{"compound": "HfCoGa2 intermetallic", "space_group": "Cmcm", "system": "under biaxial strain of -1% in the (100) plane", "method": "DFT (PBEsol)", "electronic density of states near the Fermi level (within about 0.2 eV) [states/eV per atom]": 0.459, "E(ε) − E(0) [meV/atom]": 2.175, "avg. in-plane stress (+ = tension) [GPa]": -2.380}